crystal, symmetry, functional, remark, energy of formation [eV/atom]
WMoO6, Cmm2, PBE, doubtful: it includes the strain energy of another functional's geometry, -2.07